Calculated properties

Crystal	Space group	Case	Method	Remark	Result
layered hexagonal (held flat) AlN with Mg on 25% of the cation sites and Zr on 25% of the cation sites, with the dopants confined to every second basal plane	-	no applied stress or strain, modeled with an Al₂₄Mg₁₂Zr₁₂N₄₈ cell	r²SCAN+rVV10	the same calculation in HSE06 missed its lab check	computed E_g (counting any defect levels) 1.98 eV
short-circuited Mo(110)/Hf₀.₅Zr₀.₅O₂(001)/Mo(110) capacitor with a polar Pca2_1 film	-	film 8 cation planes thick, ordered alloy, bcc Mo coherently strained to the film, abrupt single-domain model, polarization relative to cubic fluorite, V for every outermost cation and 1/2 O added per outermost cation at the top interface, polarized away from the top interface	HSE06 band edges on the r²SCAN+rVV10 line-up	this method missed its lab check; sensitive to spin	electron barrier height for polarization directed away from the interface 2.62 eV; φ_Bn at the interface where P points from the film into the electrode 1.89 eV; Φ_p (P pointing away from the interface) 3.17 eV; hole barrier height for polarization directed toward the interface 3.90 eV
monoclinic HfO₂(010) sandwiched between TiN(001) electrodes with an excess of 7.5 O atoms/nm²	-	Ti atom (bonded to 5 N at 2.06 to 2.14 Å and 1 O at 2.10 Å; bonded to the added O; 2.3 Å into the electrode from the electrode's outer plane) at interstitial O (0.3 Å into the electrode from the electrode's outer plane) in a stack	LAK ΔSCF on r²SCAN geometries	atoms' shifts narrowly missed their lab check; one small model of the interface; includes a wider rearrangement of the stack; atoms move off their sites	Ti 2p core-level shift relative to the same atom in the defect-free structure -0.13 eV
AlH(N(CH₃)₂)2 adsorbed on the Al-terminated (101̄1) facet of Ni₂Al₃	-	-	detailed balance with unit sticking on RPBE//rev-vdW-DF2	the same calculation in rev-vdW-DF2 missed its lab check on binding energies	log10 k_des(200 °C) in s⁻¹ 1.1; log10 k_des(300 °C) in s⁻¹ 4.4; log10 k_des(400 °C) in s⁻¹ 6.6
amorphous In-Ga-Zn oxide (In:Ga:Zn = 3:1:1)	-	O atom (bonded to 1 In, 1 Ga and 1 Zn; 3.79 Å from the defect) at an O vacancy with one H 2.8 Å away (charge -1; as H on metal; the missing O was bonded to 3 In; the metals nearest to the vacant site are In at 1.6 Å, In at 1.8 Å, In at 2.3 Å, In at 3.2 Å and Ga at 3.6 Å)	LAK on r²SCAN geometries	such values missed their lab check; a learned potential made the glass; it may ionize in a larger cell; metals trap two of the electrons, and in HSE06 such forms are almost never as stable as charge +1	¹⁷O C_Q 3.92 MHz
isolated In adatom on clean β-Mo₂N(001)	-	-	r²SCAN+rVV10	this method missed its lab check on barriers; the slab's magnetism may be an artefact	E_d (hopping, easiest direction) 0.580 eV
amorphous In-Zn-O with In:Zn = 2:1	-	In atom (bonded to 5 O; 3.87 Å from the defect) at two interstitial H from a split H2 (charge 0; as one H on metal and a hydroxyl; the metals nearest to either H are Zn at 1.6 Å, Zn at 1.7 Å, In at 2.6 Å, Zn at 2.6 Å and In at 2.6 Å)	r²SCAN	not checked against measurements; a learned potential made the glass; with the core hole its sign may differ	initial-state contribution to the In 1s binding energy shift from the average over In atoms in the defect-free film 0.30 eV; ΔE_B(In 1s, initial state) with respect to the same site in the defect-free cell 0.16 eV
gas-phase formation of NbH₃F₂ and AlH₂F from NbH₂F₃ and AlH₃ via ligand exchange	-	-	r²SCAN-D4//ωB97X-D3(BJ)	not checked against measurements; the saddle lies below the separated products	activation enthalpy at 298 K relative to the separated reactants on the singlet surface -108.1 kJ/mol
ruthenium (101̄0) surface, bare before adsorption, with 8.7 × 10¹⁴ N atoms/cm² adsorbed	-	reaction 1/2 N2(g) → N(surface), surface unit cell of 0.92 nm²	rev-vdW-DF2//r²SCAN+rVV10	r2SCAN+rVV10 missed its lab check; r2SCAN+rVV10's magnetism here may be an artefact	coverage-averaged reaction energy, 0 → this coverage -0.62 eV; average ΔE of reaction over the coverage range from 6.5 per nm² to the present coverage -0.45 eV
amorphous In-Zn oxide (In:Zn = 5:1)	-	In atom (bonded to 6 O at 2.04 to 2.49 Å), defect-free, quenched sample 7	HSE06 on r²SCAN geometries	such values missed their lab check, which had only other elements; a learned potential made the glass	¹¹⁵In C_Q -306 MHz
LiF(100)	-	ligand transfer F* + AlH(CH3)2 → H* + AlF(CH3)2, which hands H to a top Li atom (originally bonded to 5 F), 1.18 nm² cell	ωB97M-V//r²SCAN+rVV10	r2SCAN+rVV10 missed its lab check on barriers; no saddle was found; the ligand ends on another atom	reaction barrier with respect to the adsorbed reactant 1.93 eV
a-SiO₂ surface with OH coverage of 4.1 nm⁻²	-	etch step (*O)3SiF + HBr(g) → (*O)2SiBrF + *OH (HBr breaking the Si-O back bond), 1.45 nm² slab cell, reaction at the Si with starting bonds of 1.58 Å to F and 1.60, 1.61 and 1.63 Å to O, of which the 1.63 Å one is cleaved	HSE06-D3(BJ)//r²SCAN+rVV10 with a CCSD(T) cluster correction	r2SCAN+rVV10 missed its lab check on barriers; one patch of a glass that a learned potential made; one site of one small amorphous model; the reference surface relaxed to a lower form; the surface is metastable, as it has a lower form	reaction barrier measured from the adsorbed initial state 1.49 eV; relative TS energy (separated reactants = 0) 1.17 eV; E_a (reverse) 1.70 eV; overall forward barrier (maximum energy rise between any two states in reaction order) 1.49 eV
the aqueous cleavage of the Si-O bond of SiH2(SiH3)-OH (a cluster model of silicon) by water	-	3 further explicit waters, in pure water, associative path	LC-ωPBE-D3(BJ)/SMD//B3LYP-D4	this method missed its lab check	largest free energy barrier at 25 °C measured from the reactants or any preceding minimum 92.8 kJ/mol; log10 of the Eyring rate constant per bond (s⁻¹) in pure water at 25 °C -3.5
NbSi₂	P6₂22, #180	vacancy-mediated Ca diffusion, substitutional on the Si site, paired with V_Si	PBEsol on r²SCAN geometries	the same calculation in r2SCAN missed its lab check	diffusion activation energy at constant vacancy concentration 0.47 eV
zinc-blende SiGe	F4̄3m, #216	Co_Si defect, an ordered alloy, charge 0, spin 1/2, about C3v symmetry, nucleus: Si with 4 Ge at 2.39 to 2.40 Å, 7.84 Å from the atom with the most spin, mean of 3 alike	DD-PBE0 on HSE06 geometries	may be spin-contaminated	∫(ρ↑ − ρ↓) dV over the atom's Voronoi cell 0.005 electrons
OH-terminated amorphous HfO₂ (6.7 OH nm⁻²)	-	band of the symmetric Mo-O stretch of O bonded to Hf and Mo (mixed with the bend of OH bonded to two Hf; 2 modes per cell) at the reacting site after the step O-H* + MoO2Cl2 → O-MoO2Cl* + HCl, 1.2 nm² supercell	rev-vdW-DF2	such values missed their lab check in r2SCAN+rVV10; one small patch, and a learned potential made the glass; the product may have lower forms	intensity-weighted mean harmonic frequency 853 cm^-1
a C dangling bond (backed by three Si) with Al in place of the C near the interface of SiO2 on the polar faces of 4H-SiC	-	0.9 Å into the 4H-SiC from interface 2, the C face, (000-1), of 4H-SiC against SiO2	HSE	one site in one model; its depth differs with its charge	net spin moment of the cell at charge +2 0.00 μB; shortest bond distance from the Al atom, to a neighbouring O, charge state +2 2.013 Å; IAO-based partial atomic charge on Al at total charge +2 0.48 e
In-Ga-Zn oxide (amorphous, 1:2:1 metal atomic ratio)	-	In atom (bonded to 6 O; 2.67 Å from the defect) at interstitial H (charge +1; as a hydroxyl; nearest metals Zn at 2.4 Å, Ga at 2.5 Å, In at 2.7 Å, Zn at 2.8 Å and Zn at 2.9 Å)	LAK on r²SCAN geometries	such values missed their lab check, which had only other elements; a learned potential made the glass	¹¹⁵In C_Q -171 MHz
GaAlAs2 (P-4m2) with Zn on 6.25% of the Al sites (6.8×10²⁰ cm⁻³)	-	ordered alloy, periodic array of neutral dopants, at the undoped r2SCAN lattice, no spin-orbit coupling	HSE06 on r²SCAN geometries	not checked against measurements	Fermi level depth below the valence band maximum (undoped host, rigid-band approximation, same hole concentration) 0.188 eV; density of states at E_F with the host bands unperturbed and E_F shifted to give the same hole concentration 5.7e+21 per eV per cm³
TaSi₂	P6₂22, #180	Crᵢ defect	r²SCAN	-	Cr Bader charge -0.59 e; atomic magnetic moment of chromium 0 μB; relaxation volume 16.8 Å^3; minimum Cr-Si distance 2.14 Å; minimum Cr-Ta distance 2.59 Å
clean GaN(101̄0)	-	ordered monolayer of the phosphonic acid C12H27O3P (R-PO(OH)2 → RPO3H* + H*, R = dodecyl, H* on a surface anion), coverage 4.06 molecules nm⁻², 2 per surface cell	rev-vdW-DF2	this kind of calculation missed its lab check; protons moved, so the layer isn't quite the equation's product	height of the monolayer's topmost atom above that of the uncoated surface, excluding hydrogen atoms 14.3 Å
amorphous In-Ga-O with In:Ga = 2:1	-	O atom (bonded to 3 In; 3.76 Å from the defect) at interstitial H (charge +1; as a hydroxyl; nearest metals In at 2.5 Å, In at 2.5 Å, In at 2.8 Å, In at 3.0 Å and In at 3.1 Å)	r²SCAN	such values missed their lab check; a learned potential made the glass	¹⁷O C_Q 5.68 MHz; electric-field-gradient (EFG) asymmetry η 0.44
short-circuited TiN(111)/wz-AlN(0001)/TiN(111) heterostructure with each electrode terminated by its Ti plane	-	8 cation planes thick, rock-salt TiN strained to fit the film, abrupt single-domain model, with 1/3 N removed for each outermost cation at its top interface, polarized away from the top interface	PBEsol on r²SCAN+rVV10 geometries	not checked against measurements	E_z in the film (+z along the out-of-plane polarization) 6.9 MV/cm
reaction Co(acac)2(g) + 6 HCOOH(g) → Co(s) + 16 CO(g) + 13 H2(g)	-	acac: acetylacetonate	optB88-vdW//rev-vdW-DF2	this method missed its lab check, putting depositions too far uphill	reaction energy without zero-point or thermal corrections 19.71 eV; reaction free energy ΔG(T = 200 °C, p_i = 1 bar for each gas) 1.52 eV; reaction free energy ΔG(T = 300 °C, p_i = 1 bar for each gas) -1.54 eV; reaction free energy ΔG(T = 400 °C, p_i = 1 bar for each gas) -4.61 eV
solid Cr(C7H5F3)(C7H5N) (C7H5F3 has SMILES FC(F)(F)c1ccccc1, C7H5N has SMILES N#Cc1ccccc1)	-	P21/c phase, molecular solid, 4 formula units in each primitive cell	rev-vdW-DF2	-	mean Cr-C bond length 2.134 Å; shortest intermolecular d(N···H) 2.48 Å; shortest intermolecular d(C···H) 2.65 Å; shortest intermolecular d(F···H) 2.35 Å; shortest intermolecular d(Cr···N) 4.38 Å
SiO₂ on polar GaN surfaces	-	interstitial H (charge +1; 0.1 Å into the amorphous SiO2 from the interface at the N face (000-1) of GaN; nearest its centre are H at 0.0 Å, N at 1.0 Å and O at 2.3 Å) in a stack	PBEsol on HSE06 geometries	atoms' shifts narrowly missed their lab check; one small model of the interface	initial-state O 1s binding energy shift due to the defect, for a single atom 2.7 Å from the defect centre 1.06 eV; initial-state Si 2p binding energy shift due to the defect, for a single atom 3.1 Å from the defect centre 0.12 eV; initial-state O 1s binding energy shift due to the defect, for a single atom 3.1 Å from the defect centre 1.02 eV; initial-state Si 2p binding energy shift due to the defect, for a single atom 3.2 Å from the defect centre 0.17 eV; initial-state N 1s binding energy shift due to the defect, for a single atom 3.2 Å from the defect centre 0.18 eV; initial-state O 1s binding energy shift due to the defect, for a single atom 3.3 Å from the defect centre 0.20 eV
Si replacing Hf near the interface of an amorphous HfO₂ layer on amorphous InGaZn₄O₇	-	5.4 Å into the amorphous HfO2 from interface 1, at a site bonded to 7 O, Fermi level at the VBM of amorphous InGaZn4O7, against Si and hcp Hf	r²SCAN	one site in one model; not converged with the cell's size; not checked against measurements	defect formation energy E_f for q = 0 3.41 eV
tetragonal rutile SnO₂	-	nearest-neighbor N_O–N_O pair, charge +2, spin 1, about C1 symmetry, nucleus: N with 1 N at 1.28 Å and 2 Sn at 2.12 to 2.34 Å, part of the defect and with the most spin	DD-PBE0 on HSE06 geometries	the sign means little, as η is near 1	¹⁴N nuclear quadrupole coupling constant 0.71 MHz
amorphous In-Ga-O with In:Ga = 1:5	-	O atom (neighbours Ga at 1.83 Å (which has 4 O), Ga at 1.89 Å (5 O), In at 2.14 Å (5 O)), no defects, quench #4	r²SCAN	not checked against measurements; a learned potential made the glass	initial-state contribution to the O 1s binding energy shift from the average over O atoms in the defect-free film -0.08 eV
A-type La₂O₃	-	Ge_La defect, N↑ − N↓ equivalent to 0 μB at q = -1 and 1 μB at q = -2	r²SCAN	one charge is never the lowest (negative U); one vibration describes it poorly; the host also self-traps holes; from an extrapolated curve; such barriers missed their lab check, and real ones can be far lower	Marcus barrier for hole capture in charge state -2 0.76 eV
In-Ga-Zn oxide (amorphous, 3:2:1 metal atomic ratio)	-	O atom (bonded to 2 Ga and 1 Zn; 3.41 Å from the defect) at an O vacancy holding two H (charge +2; as one H on metal and a hydroxyl; the missing O was bonded to 2 In, 1 Ga and 1 Zn; nearest metals Zn at 1.8 Å, Ga at 1.9 Å, In at 2.8 Å, In at 2.8 Å and In at 3.2 Å)	HSE06 on r²SCAN geometries	such values missed their lab check; a learned potential made the glass; the sign means little, as η is near 1	¹⁷O C_Q 5.09 MHz
TiI₄ on the Al-terminated (110) surface of Al₃Ti precovered with 6.4 I/nm²	-	1.4 nm² surface supercell	r²SCAN+rVV10//rev-vdW-DF2	the same calculation in rev-vdW-DF2 missed its lab check on clean surfaces; may include the slab's own magnetism; the layer has a lower arrangement that the search missed; it binds differently on the clean surface	adsorption energy difference from the bare surface (positive if weaker) 2.02 eV